* SnGeS4, Al substituting for Ge in a sheet, 16.7% Al: DFT-PBEsol (remark: doubtful) total magnetic moment per cell 0.440 μB, maximum atom-resolved spin moment 0.015 μB